Computed values

hybrid DFT (HSE06) predicts that a 2D sheet of Ge2O3 has an electron affinity of 1.61 eV.
HSE06+D3 predicts that a 2D sheet of BiSeBr (#156) (1-layer slab) (remark: doubtful) has an electron affinity of 4.44 eV.
DFT-LDA gives KNO2(001) surface (#14) (13.4 Å slab) an electron affinity of 2.73 eV.
LAK predicts that the (10-11) surface of Li4BaAs2 (R-3m) (11.4 Å film) has an electron affinity of 1.72 eV.
hybrid DFT (HSE06) predicts that the (100) surface of K2MgH4 (I4/mmm) (10.0 Å film) has an electron affinity of 0.84 eV.
DFT (r2SCAN) gives a (100) slab of AlGa2N3 (aluminum gallium nitride) (#36) (9.5 Å slab) an electron affinity of 3.46 eV.
DFT (r2SCAN) gives a (010) slab of Hf2Se3 (hafnium selenide) (#11) (11.0 Å slab) an electron affinity of 4.23 eV.
DFT (r2SCAN) gives InGaPSb(11-20) surface (#156) (4.2 Å slab) an electron affinity of 3.82 eV.
DFT-LDA predicts that a sheet of Cu2CrSe4 has an electron affinity of 5.04 eV.
HISS+SOC predicts that the (010) surface of InGa4AlSb6 (Cm) (13.1 Å film) has an electron affinity of 3.80 eV.
DFT (PBEsol) gives the (110) surface of Er2Si2O7 (C2/m) (5.3 Å film) an electron affinity of 5.50 eV.
r²SCAN+rVV10 predicts that the (010) surface of Si (C2/m) (7.7 Å film, hydrogen-capped) has an electron affinity of 3.11 eV.
hybrid DFT (HSE06) gives Ga5P2As2Sb(100) surface (#5) (8.9 Å slab) an electron affinity of 3.72 eV.
TASK gives a (010) slab of Sr2HfTe4 (strontium hafnium telluride) (#55) (19.7 Å slab) an electron affinity of 2.91 eV.
HSE12s predicts that Bi2Se2Te(100) surface (#71) (8.5 Å slab) has an electron affinity of 4.08 eV.
HLE16 gives a (11-20) slab of Li3CuCl4 (lithium copper chloride) (#160) (9.5 Å slab) an electron affinity of 2.46 eV.
rSCAN gives the (11-20) surface of K2Pb2AsSb (P3m1) (8.8 Å film) an electron affinity of 2.49 eV.
DFT-LDA predicts that a (10-11) slab of AlP3 (aluminum phosphide) (#166) (10.2 Å slab) has an electron affinity of 4.28 eV.
hybrid DFT (HSE06) predicts that the (11-20) surface of BaZrP2 (R-3m) (3.9 Å film) has an electron affinity of 2.47 eV.
rVV10 predicts that a 2D sheet of Nb3TeI7 (#156) (1-layer slab) (remark: doubtful) has an electron affinity of 4.29 eV.
HISS+SOC gives a (010) slab of K5AuCl4 (potassium gold chloride) (#12) (4.4 Å slab) an electron affinity of 1.28 eV.
GAM gives the (010) surface of Sc2InN3 (C2/c) (14.4 Å film) an electron affinity of 3.58 eV.
r²SCAN+rVV10 gives the (010) surface of Ca2MgPAs (Cmc21) (7.9 Å film) an electron affinity of 2.05 eV.
r²SCAN+rVV10 gives the (010) surface of K2PbSn2Se4 (C2/m) (4.2 Å film) an electron affinity of 3.52 eV.